Calculated properties

| Compound | System | Method | Remark | Dissociation energy (T = 0 K) [eV] |
|---|---|---|---|---|
| gas-phase dissociation W(CO)5(thf)⁻ (in loosely held pieces) → W(CO)5⁻ + THF | thf: tetrahydrofuran | ωB97M-V//ωB97X-D3(BJ) | not checked against measurements | 0.26 |